DFT results

According to PBEsol, the VRu₃Si₂(110) surface [P4/mmm] (4.1 Å film) has an average DOS within approximately ±0.2 eV of the Fermi level of 0.877 states/eV per atom and a highest spin magnetic moment among all atomic sites of 0.000 μB.
At the HSE06 level, the (11-20) surface of TiTaZnC [R3m] (7.7 Å film) shows an average DOS within approximately ±0.2 eV of the Fermi level of 0.430 states/eV per atom.